First-principles data

Compound  Space group  System  experiment  Theory  Result
ScPS  P4/nmm  -  -  vdW-DF3-opt2  formation energy -1.57 eV per atom
indium(III) antimonide-IV  Cmcm  uniaxial strain ε = -1.2% along [001]  unstrained InSb (F-43m): density = 5.775 g/cm³ (298 K)  GGA-PBEsol  lattice constant a 6.019 Å; lattice constant b 6.265 Å; lattice constant c 17.07 Å; density 7.322 g/cm³; mean distance to the nearest neighbour 2.993 Å; shortest distance from In to its first shell of neighbours 3.010 Å
Ru2CoAl4  R-3m  -  -  r²SCAN  lowest optical phonon at the zone centre (negative if imaginary) 109.6 cm⁻¹
BaSrYAsO6  F-43m  -  -  HSE  calculated smallest direct gap 5.742 eV